Computed values

Crystal  Symmetry  Case  Functional  Density of states within about 0.4 eV of the Fermi level [states/eV per atom]
Sc4Pd2CuIn  R-3m  neutral In-on-Pd antisite, 32-atom cell  HSEsol  0.495
Y3CuGa2Al3  P31m  neutral antisite Y on the Ga sublattice, cell size N_atoms = 27  HSE06  0.385
AuCu2In  I-4m2  substitutional Ag impurity at the Au site, 1 in every 9 substituted  HISS  0.225
Ca4MgAg  P4/mmm  -  rev-vdW-DF2  0.887